Simulation summary

* ordered TaS0.25Se1.75 (P3m1, trigonal): PBE+D3(BJ) E_form -0.86 eV per atom
* GeSi5 (P3m1, trigonal): PBEsol E_form 0.01 eV per atom
* ordered Hg0.5Zn0.5Te (P-4m2, tetragonal): PBE E_form -0.32 eV per atom
* KGaHg2 (F-43m, cubic): SCAN E_form -0.02 eV per atom
* SrBaZr2O6 (Pmm2): PBEsol E_form -3.37 eV per atom
* In3Al2As2Sb3 (Imm2, orthorhombic): PBE E_form -0.18 eV per atom
* indium monotelluride (Pnnm, orthorhombic): MACE-MPA-0 (machine-learned potential) E_form -0.29 eV per atom [experimental value: InTe (I4/mcm): formation enthalpy -17.2 kcal/mol (298 K)]
* Cu2AuIn (F-43m, cubic): PBE E_form 0.00 eV per atom
* ZrNb5CN5 (P4mm, tetragonal): PBEsol E_form -1.25 eV per atom
* ReMoTe4 (P-6m2): r2SCAN+rVV10 (remark: doubtful: it includes the strain energy of another functional's geometry) E_form -0.05 eV per atom
* Mg2CdZn3O6 (P3m1): PBE E_form -1.70 eV per atom
* BaRh2Ge2 (I4/mmm, tetragonal): PBEsol E_form -0.77 eV per atom
* LaYAl2O6 (R32, rhombohedral): PBE E_form -3.26 eV per atom
* Ni2GeSi (Pmc21): SevenNet-0 (machine-learned potential) E_form -0.40 eV per atom
* Ni6InSi6 (P6/mmm): PBE E_form -0.26 eV per atom
* TiSi5C6 (P3m1, trigonal): PET-OMat-S (machine-learned potential) E_form -0.19 eV per atom